DFT results

Formula; Symmetry; Method; Result
Sr3In2O6; I4/mmm, No. 139; a calculation of effective masses (r²SCAN on HSE06's structure, without spin-orbit coupling); "energy separation between the CBM and the opposite-spin conduction band edge 0.00 eV; interband spacing to the next-higher band at the electron band edge 2.06 eV; minimum energy spacing between the highest and second-highest valence bands near the band edge 0.05 eV; minimum eigenvalue of the hole effective-mass tensor 0.63 m0; magnitude of the exchange splitting of the valence band edge 0.00 eV; VB1–VB2 splitting at the VBM 0.05 eV"
rocksalt TaC; Fm-3m, No. 225; LDA; total magnetic moment per atom 0.0 μ_B/atom